DFT results

Q: What does r2SCAN meta-GGA give for Ba2LuBiO6 in R-3, #148?
A: The net spin moment is 0.00 μB per atom.

Q: What does r2SCAN meta-GGA give for a (0001)-oriented Ta5P6 surface in P63/mcm, #193?
A: The specific surface energy is 1.29 J/m².

Task: estimate the r2SCAN meta-GGA result for a neutral O monovacancy (V_{O}) in Ruddlesden-Popper strontium orthotitanate in I4/mmm, #139 (remark: unsure).
Answer: vacancy-induced change in total magnetic moment 0.00 μB

Task: estimate the r²SCAN+rVV10 result for Pb4MnSn11Te16 in Cm, #8.
Answer: ρ 6.84 g/cc, decomposition energy (negative if stable) 19 meV atom⁻¹ and energy of cohesion 3.27 eV atom⁻¹